Computed values

C3H4N6O [P21/c, monoclinic] / r²SCAN+rVV10 / elastic constant (C44) 12.8 GPa / elastic constant (C55) 4.1 GPa / elastic constant (C66) 7.6 GPa / elastic constant (C15) 0.9 GPa / elastic constant (C25) -2.1 GPa / elastic constant (C35) -2.1 GPa
La2TeS2 [P-3m1, trigonal] / r²SCAN+rVV10 / elastic constant (C11) 90.9 GPa / elastic constant (C12) 52.8 GPa / elastic constant (C13) 42.1 GPa / elastic constant (C33) 79.7 GPa / elastic constant (C44) 35.8 GPa / elastic constant (C14) 3.2 GPa
LaY2Sb2 [P4/mbm] / r²SCAN+rVV10 / elastic constant (C11) 129 GPa / elastic constant (C12) 37.4 GPa / elastic constant (C13) 29.9 GPa / elastic constant (C33) 116 GPa / elastic constant (C44) 36.8 GPa / elastic constant (C66) 46.2 GPa
Cs3UCl6 [P21/c, monoclinic] / r²SCAN+U / elastic constant (C44) 4.4 GPa / elastic constant (C55) 3.3 GPa / elastic constant (C66) 5.6 GPa / elastic constant (C15) 0.4 GPa / elastic constant (C25) -1.1 GPa / elastic constant (C35) 3.3 GPa
Ag2ZnGa6 [C2/m] / r2SCAN meta-GGA (remark: elastically unstable) / elastic constant (C44) 14.4 GPa / elastic constant (C55) 20.5 GPa / elastic constant (C66) 5.2 GPa / elastic constant (C15) -6.7 GPa / elastic constant (C25) 6.6 GPa / elastic constant (C35) 5.0 GPa
MnSnS4 [P2/m, monoclinic] / r²SCAN+rVV10 / elastic constant (C46) -2.8 GPa
Y2IrAl [P21/m, monoclinic] / r2SCAN meta-GGA / elastic constant (C46) 5.1 GPa
ordered TiGe0.25Si1.75 [I212121, orthorhombic] / r2SCAN meta-GGA / elastic constant (C44) 110 GPa / elastic constant (C55) 118 GPa / elastic constant (C66) 79.1 GPa
Au6ZnIn [P4/mmm, tetragonal] / r2SCAN meta-GGA / elastic constant (C11) 143 GPa / elastic constant (C12) 137 GPa / elastic constant (C13) 129 GPa / elastic constant (C33) 141 GPa / elastic constant (C44) 16.9 GPa / elastic constant (C66) 22.7 GPa
rubidium arsenide [P63/mmc, hexagonal] / r²SCAN+rVV10 / elastic constant (C11) 23.6 GPa / elastic constant (C12) 12.3 GPa / elastic constant (C13) 4.5 GPa / elastic constant (C33) 30.4 GPa / elastic constant (C44) 4.1 GPa
MgIrSn [F-43m] / r2SCAN meta-GGA / elastic constant (C11) 165 GPa / elastic constant (C12) 90.2 GPa / elastic constant (C44) 38.0 GPa
CdC2O4·3H2O [P-1, triclinic] / r²SCAN+rVV10 / elastic constant (C45) -2.1 GPa / elastic constant (C46) 1.4 GPa / elastic constant (C56) -7.2 GPa
BaMgF6 [C2/m, monoclinic] / r2SCAN meta-GGA / elastic constant (C11) 102 GPa / elastic constant (C12) 21.0 GPa / elastic constant (C13) 61.6 GPa / elastic constant (C22) 87.6 GPa / elastic constant (C23) 29.0 GPa / elastic constant (C33) 106 GPa
BaC2O4·2H2O [P21/c, monoclinic] / r²SCAN+rVV10 / elastic constant (C11) 66.0 GPa / elastic constant (C12) 30.4 GPa / elastic constant (C13) 30.8 GPa / elastic constant (C22) 98.2 GPa / elastic constant (C23) 29.6 GPa / elastic constant (C33) 57.6 GPa
MgCoGa2 [P21/c, monoclinic] / r2SCAN meta-GGA / elastic constant (C11) 159 GPa / elastic constant (C12) 68.1 GPa / elastic constant (C13) 51.2 GPa / elastic constant (C22) 163 GPa / elastic constant (C23) 68.9 GPa / elastic constant (C33) 191 GPa
Tl2VBr2Cl4 [C2/m, monoclinic] / r²SCAN+U+rVV10 / elastic constant (C44) 7.5 GPa / elastic constant (C55) 15.6 GPa / elastic constant (C66) 9.3 GPa / elastic constant (C15) -0.5 GPa / elastic constant (C25) 0.0 GPa / elastic constant (C35) -0.5 GPa